Calculated properties

When a (100)-oriented PdSbTe surface (P213) is calculated with r2SCAN meta-GGA, the DFT-r2SCAN adsorption energy of atomic oxygen is 1.39 eV, the E_ads of CO (r2SCAN) is -0.46 eV and the r2SCAN adsorption energy of O relative to that of CO is 1.849 eV.
When a (0001)-oriented Nb2HfC2 surface (R-3m) (slab: large) is calculated with r2SCAN meta-GGA, the DFT-r2SCAN adsorption energy of atomic oxygen is -2.496 eV.
We ran r2SCAN meta-GGA on a (10-1)-oriented Bi4HgPd6Sr surface (P-1) (slab: large) and found that its DFT-r2SCAN adsorption energy of atomic oxygen is 0.485 eV, its E_ads of OOH (r2SCAN) is 2.78 eV and its r2SCAN adsorption energy of O relative to that of OOH is -2.29 eV.
We ran r2SCAN meta-GGA on a (110)-oriented tetragonal triiron boride surface (I-4) and found that its DFT-r2SCAN adsorption energy of atomic oxygen is -0.96 eV, its DFT-r2SCAN adsorption energy of atomic nitrogen is -1.01 eV and its difference in adsorption energies (N minus O) at the r²SCAN level is -0.049 eV.
We ran r2SCAN meta-GGA on a (112)-oriented Ni5MnP surface (P4/mmm) (slab: large) and found that its DFT-r2SCAN adsorption energy of atomic oxygen is -0.45 eV.
We ran r2SCAN meta-GGA on the (111) surface of L12 Fe3Pt (Pm-3m) and found that its DFT-r2SCAN adsorption energy of atomic oxygen is -1.282 eV.
We ran r2SCAN meta-GGA on the (013) face of dicobalt silicide (Co2Si) (Pnma) and found that its DFT-r2SCAN adsorption energy of atomic oxygen is -0.17 eV.
We ran r2SCAN meta-GGA on the (11-21) face of iridium monoboride (IrB) (P-6m2) and found that its DFT-r2SCAN adsorption energy of atomic oxygen is -0.68 eV, its DFT-r2SCAN adsorption energy of atomic carbon is 2.73 eV and its difference in adsorption energies (C minus O) at the r²SCAN level is 3.407 eV.
When the (001) surface of Mg2IrAg (P4/mmm) is calculated with r2SCAN meta-GGA, the DFT-r2SCAN adsorption energy of atomic oxygen is -0.892 eV, the E_ads of OOH (r2SCAN) is 2.33 eV and the r2SCAN adsorption energy of O relative to that of OOH is -3.22 eV.
When a (110)-oriented Ni7CaO12 surface (Im-3) is calculated with r2SCAN meta-GGA, the DFT-r2SCAN adsorption energy of atomic oxygen is 2.401 eV, the E_ads of OOH (r2SCAN) is 3.45 eV and the r2SCAN adsorption energy of O relative to that of OOH is -1.05 eV.
When a (110)-oriented Al2CuRh surface (Fm-3m) (slab: large) is calculated with r2SCAN meta-GGA, the DFT-r2SCAN adsorption energy of atomic oxygen is -0.948 eV.
When the (111) surface of L12 YPd3 (Pm-3m) is calculated with r2SCAN meta-GGA, the DFT-r2SCAN adsorption energy of atomic oxygen is -0.01 eV, the E_ads of CO (r2SCAN) is -2.11 eV and the r2SCAN adsorption energy of O relative to that of CO is 2.107 eV.
We ran r2SCAN meta-GGA on a (112)-oriented CoMn2Ge surface (Imm2) and found that its DFT-r2SCAN adsorption energy of atomic oxygen is -0.88 eV, its DFT-r2SCAN adsorption energy of atomic carbon is 2.48 eV and its difference in adsorption energies (C minus O) at the r²SCAN level is 3.364 eV.
When a (21-31)-oriented Ga3Co4Ge surface (R3) is calculated with r2SCAN meta-GGA, the DFT-r2SCAN adsorption energy of atomic oxygen is -0.092 eV.
We ran r2SCAN meta-GGA on a (001)-oriented InMoZr2 surface (P4/mmm) and found that its DFT-r2SCAN adsorption energy of atomic oxygen is -2.79 eV.
We ran r2SCAN meta-GGA on the (110) surface of Fe3Pd (Fm-3m) and found that its DFT-r2SCAN adsorption energy of atomic oxygen is -1.109 eV.